First-principles data

[hybrid DFT (HSE06)] YSb3O9 (Cmcm): calculated E_g = 3.54 eV
[hybrid DFT (HSE06)] CaFeHf₂N₄ (Cmcm): calculated E_g = 0.00 eV
[hybrid DFT (HSE06)] Rb₂Po (Fm-3m): calculated E_g = 2.18 eV
[hybrid DFT (HSE06)] CeAsO₃ (P2₁/m): calculated E_g = 3.53 eV
[hybrid DFT (HSE06)] K2CuCr2O8·2H2O (P-1): calculated E_g = 3.81 eV
[r2SCAN+rVV10] InAsSe₃S (P1): calculated E_g = 1.33 eV
[hybrid DFT (HSE06)] Sr₂LaCu₂GaO₇ (Ima2): calculated E_g = 2.66 eV
[hybrid DFT (HSE06)] Na2GaF5 (Cmcm): calculated E_g = 8.08 eV
[hybrid DFT (HSE06)] nickel metaphosphate (NiP₂O₆) (C2/c): calculated E_g = 5.95 eV
[hybrid DFT (HSE06)] rubidium hexafluoroarsenate (RbAsF₆) (R-3m): calculated E_g = 8.18 eV
[hybrid DFT (HSE06)] KMnW2O8 (C2/m): calculated E_g = 3.46 eV
[DFT (r2SCAN)] ZnGa2TeO6 (C2/c): calculated E_g = 3.32 eV